Task: estimate the HSE06 result for NbCr$_7$Cs$_{24}$O$_{28}$ (P1).
Answer: theoretical band gap 2.53 eV

Q: What does HSE06 with spin-orbit coupling where it matters, averaged at 300 K, over all directions give for Ga$_2$GeSe (I-42d)?
A: The average hole effective mass (HSE06) is 0.59 mₑ.